With r2SCAN+U, we obtain for Ca5Fe3O12 (space group P-1) a mean atomic volume of 11.6 Å³/atom.
Calculations on CsCd4As3 (space group R-3m) with HSE06 yield a magnetization M of 0.00 μ_B/atom.
Calculations on YZn12 (space group I4/mmm) with PBE yield a volumetric mass density of 7.09 g/cc, an E_hull (compound itself excluded from the hull) of -6 meV atom⁻¹, a cohesive energy per atom of 1.53 eV per atom and a DOS at the Fermi level of 0.20 per eV per atom.
Calculations on β-LiAlO2 with r2SCAN+rVV10 yield a magnetization M of 0.00 μ_B/atom.
Calculations on NbBr4 (space group Cc) with HSE06 yield a computed smallest direct gap of 1.31 eV.
With PBE, we obtain for full-Heusler Ru2TiSn a mean atomic volume of 15.6 Å³/atom.
With r2SCAN, we obtain for YNiSi3 (space group Cmmm) a bulk modulus K of 128 GPa.
With r2SCAN, we obtain for Sr2RuH6 (space group Fm-3m) a reaction energy for H2 evolution of 2.10 eV per molecule and a mass loss as H2 in the first decomposition step of 2.14 %.
Calculations on BeB2O4 (space group Cc) with r2SCAN yield an E_form of -2.68 eV per atom.
With a learned potential, on a structure that the potential relaxed and DFT didn't, we obtain for Ba2Sr2Os2O9 (space group R-3m) a mean atomic volume of the structure optimised with a machine-learned potential and not with DFT of 15.67 Å³/atom, a formation energy from a machine-learning potential on its own relaxed structure without DFT relaxation of -2.168 eV per atom and a ML-potential decomposition energy (negative if stable, structure relaxed by the potential and not by DFT) of 137 meV atom⁻¹.
Calculations on NiTcO3 (space group R3c) with HSE06 yield a computed E_g of 2.79 eV.
With PBE, we obtain for Zr2O3 (space group Pnma) a magnetization M of 0.00 μ_B/atom.